DFT results

Calculations on tetragonal tungsten digermanide (WGe$_2$) [I4/mmm, No. 139] with PET-OMAD-S (machine-learned potential) yield a volume of 15 Å³/atom.